DFT results

| compound | space group | method | result | experiment |
|---|---|---|---|---|
| rhombohedral Li3Pd2CuH9 | R-3m | r²SCAN | shear modulus 18 GPa; Young's modulus 49 GPa | - |
| tetragonal OsGe2 | P4/mmm | GGA-PBEsol | density 11.43 g/cm³; energy above competing phases 180 meV/atom; states at Fermi level 0.157 per eV per atom | OsGe2 (monoclinic, C2/m): density 11.9 g/cm³ (X-ray density) |